DFT results

Task: estimate the AMSET (r²SCAN's bands fitted to HSE06's, with spin-orbit coupling) result for Rb2CaBiI (space group P4/nmm, tetragonal) (temperature: 300, bands: hse06, carriers: electrons, doping: 19).
Answer: mobility of electrons at 300 K by AMSET 39 cm²/(V s), mobility of electrons at 300 K by AMSET along the second-best axis 43 cm²/(V s), share of polar phonons in the pure crystal's scattering of electrons at 300 K 100 %, rate at which polar phonons scatter electrons in the pure crystal at 300 K 191.6 per ps, mobility with 10¹⁹ electrons per cm³ at 300 K by AMSET 126 cm²/(V s) and conductivity with 10¹⁹ electrons per cm³ at 300 K by AMSET 201 S/cm

Q: What does AMSET (r²SCAN's bands fitted to HSE06's, with spin-orbit coupling) give for Ga4As3SCl (space group Pmn21, orthorhombic) (temperature: 300, bands: hse06, carriers: electrons, doping: 19)?
A: The mobility of electrons at 300 K by AMSET is 451 cm²/(V s), the mobility of electrons at 300 K by AMSET along the second-best axis is 487 cm²/(V s), the share of polar phonons in the pure crystal's scattering of electrons at 300 K is 95 %, the rate at which polar phonons scatter electrons in the pure crystal at 300 K is 22.9 per ps, the mobility with 10¹⁹ electrons per cm³ at 300 K by AMSET is 350 cm²/(V s) and the conductivity with 10¹⁹ electrons per cm³ at 300 K by AMSET is 561 S/cm.

Task: estimate the AMSET in r²SCAN with spin-orbit coupling result for Li2SnTeO6 (space group R3) (temperature: 300, carriers: electrons, doping: 19).
Answer: mobility of electrons at 300 K by AMSET 77 cm²/(V s), Seebeck coefficient with 10¹⁹ electrons per cm³ at 300 K by AMSET -167 μV/K and peak power factor with electrons at 300 K by AMSET 3.7 μW/(cm K²)

Task: estimate the AMSET (r²SCAN's bands fitted to HSE06's, with spin-orbit coupling) result for orthorhombic Bi2Se3 (space group Pnma, orthorhombic) (temperature: 300, bands: hse06, carriers: electrons, doping: 19).
Answer: mobility of electrons at 300 K by AMSET 35 cm²/(V s), mobility of electrons at 300 K by AMSET along the second-best axis 43 cm²/(V s), share of polar phonons in the pure crystal's scattering of electrons at 300 K 97 %, rate at which polar phonons scatter electrons in the pure crystal at 300 K 104.3 per ps and Seebeck coefficient with 10¹⁹ electrons per cm³ at 300 K by AMSET -257 μV/K
When Bi2Se3 (tetradymite type, R-3m) is measured, the electron mobility is 600 cm²/(V s) (maximum reported value).

Q: What does AMSET in r²SCAN with spin-orbit coupling give for calcite-type InBO3 (space group R-3c, rhombohedral) (temperature: 300, carriers: electrons, doping: 19)?
A: The mobility of electrons at 300 K by AMSET is 44 cm²/(V s), the Seebeck coefficient with 10¹⁹ electrons per cm³ at 300 K by AMSET is -175 μV/K and the peak power factor with electrons at 300 K by AMSET is 3.3 μW/(cm K²).